Compound	Symmetry	Method	Remark	Result
Au3Cu5	No. 65	LDA	-	density of states within about 0.2 eV of the Fermi level 0.280 states/eV per atom
K2Li2ThS4	C2/m	HSE06	doubtful	mean electron effective mass 0.82 m_e
In2Ga3AlN6	No. 156	PBEsol	-	elastic constant C13 94.25 GPa; elastic constant C33 343.4 GPa; elastic constant C44 67.35 GPa; Poisson's ratio (Hill average) 0.288; Vickers hardness (empirical estimate) 12.42 GPa; longitudinal speed of sound in a polycrystal 6.746 km/s
In4P3As	Amm2	PET-MAD-S 1.6 (machine-learned potential)	-	formation energy -0.4 eV/atom
ordered Ba0.8Sr0.2O	No. 87	PBEsol	-	elastic Debye temperature 315.9 K
Hf4PtRh	No. 123	HISS	-	density of states within about 0.2 eV of the Fermi level 0.581 states/eV per atom
Cd2MnI2Cl4	C2/m	optPBE-vdW	-	mean electron effective mass 0.59 m_e
VAu4	I4/mmm	r2SCAN	-	lattice constant a 2.853 Å; lattice constant c 20.45 Å; density 16.75 g/cm³; mean distance to the nearest neighbour 2.784 Å; shortest distance from Au to its first shell of neighbours 2.739 Å; longest distance from Au to its first shell of neighbours 2.973 Å
Sr4CoCuAg2N2	No. 139	HISS	-	density of states within about 0.2 eV of the Fermi level 0.352 states/eV per atom; spin polarisation near the Fermi level -15.93 %; largest spin moment on one atom 1.848 μB
YAgSe2	P2/m	r2SCAN	-	lowest optical phonon at the zone centre (negative if imaginary) 48.13 cm⁻¹; mean lattice thermal conductivity at 300 K 0.729 W/(m K); mean lattice thermal conductivity at 300 K with a single isotope of each element 0.731 W/(m K)
TiZn3	No. 123	r2SCAN+SOC	-	computed band gap 0.0 eV
Ba3MgO4	No. 65	PBEsol+D3	-	mean electron effective mass 0.52 m_e